First-principles data

Task: estimate the r2SCAN ΔSCF on r2SCAN+rVV10 geometries result for a C atom (in a molecule with no bond to the surface; bonded to 3 H and N) of intact adsorbed MeNHNH2 on OH-terminated α-cristobalite SiO2(101) bearing 4.9 single Si–OH groups per square nanometer (adsorbate coverage of 0.61 per nm²) (remark: not checked against measurements).
Answer: core-level C 1s binding-energy shift (relative to C bonded to 3 H and N in gaseous MeNHNH2) 0.31 eV, initial-state part of the C 1s shift (relative to C bonded to 3 H and N in gaseous MeNHNH2) 1.05 eV and final-state (screening) part of the C 1s shift (relative to C bonded to 3 H and N in gaseous MeNHNH2) -0.74 eV

Task: estimate the harmonic transition-state theory on rev-vdW-DF2 result for CHCCCHO* dissociation to CHCCCH* + O* at the (100) surface of iridium (remark: this method missed its lab check on barriers).
Answer: 200 °C forward rate constant, log10(k/s⁻¹) 2.2, 300 °C forward rate constant, log10(k/s⁻¹) 4.1, 400 °C forward rate constant, log10(k/s⁻¹) 5.4 and lg(k_rev/s⁻¹) at 300 °C, site-normalised, unit coverages -0.1

Task: estimate the HSE06 result for interstitial H (charge 0; as H on metal; nearest metals Zn at 1.7 Å, In at 1.8 Å, Zn at 2.7 Å, Ga at 3.3 Å and In at 3.4 Å) in non-crystalline In–Ga–Zn oxide with [In]:[Ga]:[Zn] = 1:1:2 (remark: not checked against measurements; a learned potential made the glass; the structure isn't a minimum in HSE06).
Answer: E(q) − ½[E(q−1) + E(q+1)], positive when this form is never stable, hydride only at -1 2.35 eV

Q: What does HSE06 on r2SCAN geometries give for an O atom (bonded to 4 In; 3.52 Å from the defect) at an O vacancy (charge 0; the missing O was bonded to 2 In and 1 Ga; nearest metals In at 1.6 Å, Ga at 1.7 Å, In at 2.6 Å, In at 3.3 Å and In at 3.6 Å) in amorphous ternary oxide containing indium and gallium in a mole ratio of 2 to 1 (remark: such values missed their lab check; a learned potential made the glass)?
A: The ¹⁷O C_Q is -3.00 MHz.